BF3 on partially silylated alpha-cristobalite SiO2(101) with 2.4 OSiMe3 and 2.4 OH per nm², undissociated, 0.61 molecules/nm²; HSE06-D3//r2SCAN+rVV10 (remark: not checked against measurements; distant slab atoms move, so it may depend on the cell's size; one of several forms of this termination); adsorption energy E_ads (negative = exothermic): -0.50 eV